DFT results

Compound  Case  Functional  Remark  Thermochemical threshold Eth(0 K) [eV]
gas-phase ion-pair formation e⁻ + Al(vinyl)Cl2 → AlCl2⁻ + C2H3⁺ + e⁻  -  r2SCAN-D4//ωB97X-D3(BJ)  not checked against measurements  10.29
gas-phase dissociative ionization e⁻ + CoMe(CO)3 → Co(CO)3⁺ + CH3 + 2 e⁻  -  ωB97M-V//ωB97X-D3(BJ)  not checked against measurements; far from the other functionals; a ground state's spin is unsure  8.46
the gas-phase dissociative ionization e⁻ + MoO2Cl(OiPr) → MoO2(OiPr) + Cl⁺ + 2 e⁻  -  ωB97M-V//ωB97X-D3(BJ)  not checked against measurements  17.21
gas-phase dissociative ionization e⁻ + RuEt(CO) → RuEt⁺ (rearranged) + CO + 2 e⁻  -  B2GP-PLYP-D3(BJ)//ωB97X-D3(BJ)  not checked against measurements  9.31
gas-phase ion-pair formation e⁻ + AlH3(py) → AlH2(py)⁺ + H⁻ + e⁻  py: pyridine  B2GP-PLYP-D3(BJ)//ωB97X-D3(BJ)  not checked against measurements  7.98
gas-phase electron-impact dissociative ionization In(OAc) + e⁻ → OAc⁺ (rearranged) + In + 2e⁻  -  r2SCAN-D4//ωB97X-D3(BJ)  not checked against measurements  12.11
gas-phase dissociative electron attachment e⁻ + InMe2Ph → InMe2 + Ph⁻  -  PBE0-D3(BJ)//ωB97X-D3(BJ)  not checked against measurements  2.14
gas-phase dissociative electron attachment e⁻ + ZnMe(NHtBu) → ZnMe + NHtBu⁻  -  PBE0-D3(BJ)//ωB97X-D3(BJ)  not checked against measurements  2.60
Cl-atom loss on electron ionization of gaseous OsOCl3 (products: OsOCl2⁺ + Cl + 2 e⁻)  -  r2SCAN-D4//ωB97X-D3(BJ)  not checked against measurements  11.70
the gas-phase dissociative ionization e⁻ + InHEt → InH⁺ + C2H5 + 2 e⁻  -  PBE0-D3(BJ)//ωB97X-D3(BJ)  not checked against measurements  8.84
gas-phase dissociative ionization e⁻ + Ga(C5Me5) → Ga + C5Me5⁺ + 2 e⁻  -  r2SCAN-D4//ωB97X-D3(BJ)  not checked against measurements  9.88
gas-phase dissociative electron attachment e⁻ + Htfac → tfac + H⁻  parent molecule: trifluoroacetylacetone (enol), tfac: the neutral radical of the trifluoroacetylacetonato ligand  PBE0-D3(BJ)//ωB97X-D3(BJ)  not checked against measurements  3.42
dissociative electron attachment to gas-phase ZrCl2Br2 yielding ZrClBr2⁻ + Cl  -  CCSD(T)//ωB97X-D3(BJ)  not checked against measurements; a ground state's spin is unsure  3.44
the gas-phase dissociative ionization e⁻ + Mg(NH2)(OtBu) → Mg(OtBu) + NH2⁺ + 2 e⁻  -  PBE0-D3(BJ)//ωB97X-D3(BJ)  not checked against measurements  14.43
gas-phase dissociative electron attachment e⁻ + TaMeCl → TaCl + CH3⁻  -  CCSD(T)//ωB97X-D3(BJ)  not checked against measurements; includes a large, rough spin-orbit shift; a ground state's spin is unsure  2.82
gas-phase electron-impact dissociative ionization HfO(OH) + e⁻ → O⁺ + Hf(OH) + 2e⁻  -  CCSD(T)//ωB97X-D3(BJ)  not checked against measurements  20.80
gas-phase ion-pair formation e⁻ + Al(iBu)2 → Al(iBu)⁺ + iBu⁻ + e⁻  -  B2GP-PLYP-D3(BJ)//ωB97X-D3(BJ)  not checked against measurements  8.92
gas-phase ion-pair dissociation e⁻ + LaOF → LaF⁺ + O⁻ + e⁻  -  CCSD(T)//ωB97X-D3(BJ)  not checked against measurements  11.59
gas-phase ion-pair formation e⁻ + SnH2Me → SnH2⁺ (as loosely held pieces) + CH3⁻ + e⁻  -  ωB97M-V//ωB97X-D3(BJ)  not checked against measurements  9.40
the gas-phase ion-pair formation e⁻ + Mg(iPr-amd)2 → Mg(iPr-amd)⁺ + iPr-amd⁻ + e⁻  iPr-amd: N,N'-diisopropylacetamidinato  r2SCAN-D4//ωB97X-D3(BJ)  not checked against measurements  8.31
dissociative electron attachment to gas-phase PHCl yielding PCl⁻ + H  -  CCSD(T)//ωB97X-D3(BJ)  not checked against measurements  1.88
the gas-phase dissociative ionization e⁻ + IrO(OH) → IrO⁺ + OH + 2 e⁻  -  r2SCAN-D4//ωB97X-D3(BJ)  not checked against measurements  13.79
gas-phase dissociative ionization e⁻ + SnCl2(py) → SnCl2 + pyridine⁺ + 2 e⁻  py: pyridine  B2GP-PLYP-D3(BJ)//ωB97X-D3(BJ)  not checked against measurements  10.20
the gas-phase ion-pair formation e⁻ + SiF3(acac) → SiF3⁻ + acac⁺ (rearranged) + e⁻  acac: acetylacetonato  ωB97M-V//ωB97X-D3(BJ)  not checked against measurements  10.57